Computed values

Calculations on Nb3Ru3GeSi2 (No. 189) with N12 yield a theoretical VBM–CBM gap of 0.00 eV.

Calculations on Ba2SiSe3S2 (No. 8) with r²SCAN50 yield a theoretical VBM–CBM gap of 4.32 eV.

Calculations on the (10-10) surface of Mg2Ag3In (P-3m1) (12.2 Å film) with HSE06 hybrid DFT yield a theoretical VBM–CBM gap of 0.00 eV.

With HISS, we obtain for a (100)-oriented surface of iridium boride IrB (No. 129) (d_slab = 8.5 Å) a theoretical VBM–CBM gap of 0.00 eV.

With HSE06 hybrid DFT, we obtain for a (001)-oriented surface of V6Mo2Mn intermetallic (No. 12) (d_slab = 18.9 Å) a theoretical VBM–CBM gap of 0.00 eV.

With HSE06 hybrid DFT, we obtain for the HfPo (11-20) surface (No. 194) (d_slab = 5.6 Å) a theoretical VBM–CBM gap of 0.00 eV.

With r2SCAN meta-GGA, we obtain for NaSr3PbB3N6 (No. 166) a theoretical VBM–CBM gap of 2.02 eV.

With HSE06 hybrid DFT, we obtain for a (0001)-oriented surface of lanthanum cobalt antimonide La3Co3Sb (No. 176) (d_slab = 8.5 Å) a theoretical VBM–CBM gap of 0.00 eV.